Computed values

[MACE-MPA-0 (machine-learned potential)] potassium tantalate (KTaO₃) [C2/m], neutral Liᵢ defect, pure-element reservoirs, 30-atom supercell: E_f = -0.16 eV
[PET-OMat-S (machine-learned potential)] InGa₃N₂As₂ [Cmm2], neutral V_Ga defect (site 1 of 2), pure-element reservoirs, 32-atom supercell: E_f = 1.57 eV
[MACE-MPA-0 (machine-learned potential)] MoAs2 [Cmc21], neutral As vacancy (5-fold site), 36-atom cell, As-rich: E_f = 1.97 eV
[PET-MAD-S 1.6 (machine-learned potential)] K₂HfTaO₆ [Fm3̄m], neutral V_K defect, pure-element reservoirs, 40-atom supercell: E_f = 5.22 eV
[DFT (PBEsol)] BaCaTa₂O₆ [P4/mmm], neutral V_O defect (6-fold site), pure-element reservoirs, 30-atom supercell (remark: doubtful: a label or description may not fit the structure that was computed): E_f = 6.42 eV
[DFT (PBEsol)] RuCo2Cu [P4/mmm], neutral Co-on-Ru antisite, 32-atom cell, from the pure elements: E_f = -0.38 eV
[MACE-MPA-0 (machine-learned potential)] Ba₂LaZrO₆ [C2/m], neutral V_O defect (4-fold site), pure-element reservoirs, 30-atom supercell: E_f = -0.90 eV
[r2SCAN+D3(BJ)] Ga6AlAs4Sb3 [Cm], neutral As vacancy (site 1 of 4), 42-atom cell, from the pure elements (remark: doubtful: it includes the strain energy of another functional's geometry): E_f = 3.17 eV